Simulation summary

formula, space group, system, functional, calculated band gap [eV]
LiYbCu₂P₂(101̄0), "P3̄m1, trigonal", 10.2 Å film, HSE06, 0.0